{"formula": "hydroxylated monoclinic HfO2(-111), with 2.3 terminal OH and 2.3 bridging OH per nm²", "case": "band of the bend of OH bonded to two Hf (the higher in wavenumber of 2 such; one mode per cell) at the reacting site before the step O-H* + Ru(EtCp)(dmpd) → O-Ru(EtCp)* + Hdmpd (dmpd = 2,4-dimethylpentadienyl), 1.3 nm² cell", "xc": "rev-vdW-DF2", "remark": "not checked against measurements", "per-cell infrared absorption intensity for light polarized normal to the surface [km/mol]": 0.2}
{"formula": "α-Ga2O3 (R-3c) with Ti on 1.56% of the Ga sites (6.5×10²⁰ cm⁻³)", "case": "periodic array of neutral dopants, at the undoped r2SCAN lattice, site symmetry 1, no spin-orbit coupling", "xc": "TASK on r2SCAN geometries", "remark": "not checked against measurements; another form is close in energy, and other methods may prefer it", "mean energy of the third-lowest minority-spin Ti d level in the conduction band (above the valence band edge) [eV]": 7.94, "bottom of the third-lowest minority-spin Ti d level in the conduction band (above the valence band edge) [eV]": 7.86, "top of the third-lowest minority-spin Ti d level in the conduction band (above the valence band edge) [eV]": 8.05, "filling of the third-lowest minority-spin Ti d level in the conduction band [%]": 0.0, "share on Ti of the third-lowest minority-spin Ti d level in the conduction band [%]": 33}
{"formula": "clean Ag(111)", "case": "ordered monolayer of the thiol C12H23F3S (R-SH → RS* + ½ H2, R = 12,12,12-trifluorododecyl), 3.97 molecules/nm², 2 per cell", "xc": "BEEF-vdW on rev-vdW-DF2 geometries", "remark": "not checked against measurements", "surface work function prior to functionalisation [eV]": 4.67}
{"formula": "Ga7AlAs8", "sg": "F-43m, no. 216", "case": "substitutional Hf on the Ga site (Hf_Ga), ordered alloy, 24g site with 4-fold As coordination, mean As distance 2.46 Å, growth regime giving the lowest formation energy, Hf and Ga chemical potentials of -1.46 and -0.06 eV referenced to the elemental phases", "xc": "r2SCAN with HSE06 band edges", "remark": "not checked against measurements", "E_form at the VBM (q = +1) [eV]": 1.22, "E_form at the VBM (q = 0) [eV]": 2.51, "E_form at the VBM (q = -1) [eV]": 4.32, "formation energy (E_F = E_g/2) [eV]": 1.96}
{"formula": "GaN (gallium nitride)", "case": "substitutional Zn on the Ga site neighboring substitutional Zn on the Ga site (Zn_Ga–Zn_Ga), lowest-energy structure taken separately for each charge", "xc": "HSE06 hybrid DFT", "remark": "not checked against measurements", "lowest eigenvalue of the elastic dipole tensor in charge state 0 (positive for lattice expansion) [eV]": 1.5, "second-largest principal component of the elastic dipole tensor for charge state 0 (positive if the defect expands the lattice) [eV]": 2.3, "maximum eigenvalue of the elastic dipole tensor P_ij for q = 0 (positive = expansive) [eV]": 8.6}
{"formula": "gaseous CoCp(C2H4)2", "case": "name: (cyclopentadienyl)bis(ethylene)cobalt", "xc": "binary-encounter-Bethe (BEB) theory on G0W0 levels//ωB97X-D3(BJ)", "remark": "not checked against measurements", "Maxwellian electron-impact ionization rate coefficient at T_e = 2 eV [m³/s]": 1.4e-15, "Maxwellian electron-impact ionization rate coefficient at T_e = 3 eV [m³/s]": 8.3e-15, "Maxwellian electron-impact ionization rate coefficient at T_e = 5 eV [m³/s]": 4.4e-14, "Maxwellian electron-impact ionization rate coefficient at T_e = 10 eV [m³/s]": 2.1e-13}
{"formula": "bare C54-TiSi2(001)", "case": "surface Ti atom (bonded to 8 Si, and to Cl of the adsorbate; 0.1 Å above the adsorbate-free surface's top heavy atom; one of 3 alike) beside reacted InCl3 (split into In (on Si) and 3 × Cl (on Ti)), coverage 0.64 per nm²", "xc": "r2SCAN on r2SCAN+rVV10 geometries", "remark": "the thin slab distorts; the surface is metastable, as it has a lower form; other products may be lower", "Q_Bader of Ti (ground state) [e]": 1.37, "Bader charge of Ti with the core hole (hole charge included) [e]": 0.97}
{"formula": "V_O in a-In-Zn-O (In:Zn = 1:1)", "case": "S6 (162-atom structural model)", "xc": "HISS", "remark": "a learned potential made the glass; not checked against measurements", "(+2/0) charge transition level below the conduction band minimum, between the most stable site of each charge state [eV]": -0.03}
{"formula": "hydroxylated (101) face of α-cristobalite SiO2 with 4.9 OH nm⁻² present as single silanols", "case": "band of the symmetric N-C stretch of CH3 bonded to N (3 modes per cell) at the reacting site before the step O-Mo(NMe2)3* → O-MoH(NMe2)2* + MeN=CH2 (earlier: Mo(NMe2)4 binds at O-H and loses NMe2 as HNMe2), computational cell 1.6 nm² in area", "xc": "rev-vdW-DF2", "remark": "such values missed their lab check in r2SCAN+rVV10", "intensity-weighted mean harmonic frequency [cm⁻¹]": 910}
{"formula": "amorphous In-Ga-Zn oxide (In:Ga:Zn = 1:1:2)", "case": "O atom (bonded to 1 In, 1 Ga and 2 Zn at 1.89 to 2.23 Å), defect-free, quenched sample 8", "xc": "r2SCAN with semicore states", "remark": "such values missed their lab check; a learned potential made the glass", "¹⁷O quadrupolar coupling constant C_Q [MHz]": -1.70}
{"formula": "complex of one oxygen vacancy and 2 hydrogen atoms near the a-HfO2/a-InGaZn4O7 interface", "case": "1.8 Å into the a-InGaZn4O7 from interface 1", "xc": "HSE06 hybrid DFT", "remark": "one site in one model; a lower structure may be missing; the passivant doesn't stay bonded at the defect; not checked against measurements", "binding energy relative to 2 separated H interstitials 5.8 Å deep in amorphous InGaZn4O7 (positive for binding), with the Fermi level at the a-InGaZn4O7 VBM [eV]": 0.68, "binding energy relative to 2 separated H interstitials 5.8 Å deep in amorphous InGaZn4O7 (positive for binding), with the Fermi level at the a-InGaZn4O7 CBM [eV]": 0.68}
{"formula": "reaction in which H2O2 oxidizes the Si-Si bond of the silicon model cluster SiH2(SiH3)-SiH3 in water", "case": "4 additional explicit water molecules, 1 M etchant, stepwise oxidation, alternative to the lowest pathway found", "xc": "DLPNO-CCSD(T)/CBS//B3LYP-D4 plus ωB97M-V/SMD solvation", "remark": "this method missed its lab check; a structure keeps a stray imaginary mode", "Δ‡G at 25 °C (greatest increase from the reactants or any preceding local minimum) [kJ mol⁻¹]": 131.3}
{"formula": "Br adsorbed on clean Mo(100), coverage 7.6 nm⁻²", "case": "periodic surface cell, 0.79 nm² in area", "xc": "r2SCAN+rVV10", "remark": "r2SCAN+rVV10's magnetism here may be an artefact; this method missed its lab check on level shifts", "work function (WF) [eV]": 4.61, "Δφ vs. the unmodified surface [eV]": 0.46}
{"formula": "ZnO (zinc oxide)", "sg": "P63mc, no. 186", "case": "interstitial Cu atom at an edge-type threading dislocation (a-type), Burgers vector 1/3⟨11-20⟩, line along [0001], glide plane (1-100), core structure: 8 ring, one defect per 10.4 Å of line", "xc": "r2SCAN meta-GGA", "remark": "this method missed its lab check in Si", "binding energy to the dislocation (positive = attractive) at a Fermi level 0.18 eV above the VBM [eV]": 1.74, "binding energy to the dislocation (positive = attractive) at a Fermi level 1.19 eV above the VBM [eV]": 1.74}
{"formula": "adlayer of iPr-amd on Al/Cu-terminated η2-CuAl(001) (axes b < c < a)", "case": "1.48 nm² cell, iPr-amd: N,N'-diisopropylacetamidinate", "xc": "r2SCAN+rVV10//rev-vdW-DF2", "remark": "not checked against measurements", "average formation energy per adsorbate at a coverage of 0.7 nm⁻², relative to gas-phase CH4, NH3 and H2 [eV]": 5.31, "average formation energy per adsorbate at a coverage of 1.4 nm⁻², relative to gas-phase CH4, NH3 and H2 [eV]": 5.29, "average formation energy per adsorbate at a coverage of 2.0 nm⁻², relative to gas-phase CH4, NH3 and H2 [eV]": 5.87}
{"formula": "AlN (aluminum nitride)", "case": "substitutional Mn on the Al site (Mn_Al), charge -1, spin 5/2, about C3v symmetry, nucleus: Al with 4 N at 1.84 to 1.91 Å, 3.08 Å from the atom with the most spin, mean of 3 alike", "xc": "HSE06 hybrid DFT", "aluminum-27 nuclear quadrupole coupling eQV_zz/h [MHz]": -4.34, "quadrupole asymmetry parameter": 0.54, "integrated spin magnetization in the atom's Voronoi volume [electrons]": 0.008, "l = 0 projected spin population in the atom's PAW sphere [electrons]": 0.001, "spin-up minus spin-down p occupation in the atom's PAW sphere [electrons]": 0.002, "d-orbital spin population in the atom's PAW sphere [electrons]": 0.002}